DFT results

compound, symmetry, case, functional, remark, enthalpy of formation [eV atom⁻¹], experiment
Bi2Sb2Se3Te3, Pm, "two-dimensional crystal, layer count 1", r2SCAN+rVV10, doubtful: it includes the strain energy of another functional's geometry, -0.2, -
chalcopyrite AgAlTe2, -, -, PW91, -, -0.3, -
wurtzite GaP, P6_3mc, -, r2SCAN+D3(BJ), doubtful: it includes the strain energy of another functional's geometry, -0.5, "GaP (sphalerite, F-43m): formation enthalpy -24.4 kcal/mol (298 K, dissociation pressure)"
InGa2Al3P5N, Cm, -, GGA-PBEsol, -, -0.4, -
ScAlB2N4, Pm, -, GGA-PBEsol, -, -1.1, -
Hf3Ti3O, Cm, -, MACE-MPA-0 (machine-learned potential), -, -0.8, -
MoGeSi, I4mm, -, rev-vdW-DF2, doubtful: it includes the strain energy of another functional's geometry, -0.2, -
ordered Si0.5Ge0.5, Pnma, -, GGA-PBE, -, 0.0, -